Computed values

We ran transition-state theory on r2SCAN+rVV10 on the etch step (*O)2SiF2 + HF(g) → (*O)SiF3 + *OH (HF breaking the Si-O back bond) on α-quartz SiO2(0001) with 9.7 geminal OH groups per nm² (surface unit cell of 1.44 nm²) (remark: this method missed its lab check on barriers; a higher saddle may lie on the way) and found that its log10 of the rate of crossing the barrier in s⁻¹ (from the gas at 1 Torr, per free site, 250 °C) is -5.2, its log10 of the rate of crossing the barrier in s⁻¹ (from the gas at 1 Torr, per free site, 600 °C) is -2.2, its log10 of the rate constant of crossing the barrier in s⁻¹ (from the adsorbed state, 25 °C) is -11.8, its log10 of the rate constant of crossing the barrier in s⁻¹ (from the adsorbed state, 250 °C) is -1.6 and its log10 of the rate constant of crossing the barrier in s⁻¹ (from the adsorbed state, 600 °C) is 3.9.

We ran transition-state theory on HSE06-D3(BJ)//r2SCAN+rVV10 on the reaction SiH2Cl2(g) → SiHCl2* + H* (dissociative adsorption) at neighbouring atoms of two dimers in one row (bare Ge and bare Ge) on clean Si(001)-(2×1) surface (surface cell area 2.36 nm²) (remark: r2SCAN+rVV10 missed its lab check on barriers; a state with two lone dangling bonds may have a lower, spin-polarized form) and found that its log10 of the rate of crossing the barrier in s⁻¹ (from the gas at 1 Torr, per free site, 400 °C) is 1.5, its log10 of the rate of crossing the barrier in s⁻¹ (from the gas at 1 Torr, per free site, 600 °C) is 1.5, its log10 of the rate of crossing the barrier in s⁻¹ (from the gas at 1 Torr, per free site, 800 °C) is 1.5, its log10 of the rate of crossing the barrier in s⁻¹ (from the gas at 1 Torr, per free site, 1000 °C) is 1.6, its log10 of the rate constant of crossing the barrier in s⁻¹ (from the adsorbed state, 400 °C) is 8.2 and its log10 of the rate constant of crossing the barrier in s⁻¹ (from the adsorbed state, 600 °C) is 9.0.

We ran transition-state theory on HSE06-D3(BJ)//r2SCAN+rVV10 with a ωB97M-V cluster correction on the reaction SiH3Cl(g) → SiH2Cl* + H* (dissociative adsorption) at the two atoms of one dimer (bare Si and bare Si) on otherwise hydrogen-terminated Si(001) 2x1 surface (surface cell area 2.36 nm²) (remark: r2SCAN+rVV10 missed its lab check on barriers) and found that its log10 of the rate of crossing the barrier in s⁻¹ (from the gas at 1 Torr, per free site, 400 °C) is 3.5, its log10 of the rate of crossing the barrier in s⁻¹ (from the gas at 1 Torr, per free site, 600 °C) is 3.1, its log10 of the rate of crossing the barrier in s⁻¹ (from the gas at 1 Torr, per free site, 800 °C) is 2.9, its log10 of the rate of crossing the barrier in s⁻¹ (from the gas at 1 Torr, per free site, 1000 °C) is 2.8, its log10 of the rate constant of crossing the barrier in s⁻¹ (from the adsorbed state, 400 °C) is 11.2 and its log10 of the rate constant of crossing the barrier in s⁻¹ (from the adsorbed state, 600 °C) is 11.4.

We ran transition-state theory on RPBE//r2SCAN+rVV10 on the etch step CHF3(g) → CHF2 (on 1 S) + F (on 2 Mo) (CHF3 breaking its C-F bond) on monolayer MoS2, with one top S in 16 missing (surface unit cell of 1.40 nm²) (remark: not checked against measurements; its electronic state is in doubt) and found that its log10 of the rate of crossing the barrier in s⁻¹ (from the gas at 1 Torr, per free site, 25 °C) is -33.3, its log10 of the rate of crossing the barrier in s⁻¹ (from the gas at 1 Torr, per free site, 250 °C) is -17.8 and its log10 of the rate of crossing the barrier in s⁻¹ (from the gas at 1 Torr, per free site, 600 °C) is -9.3.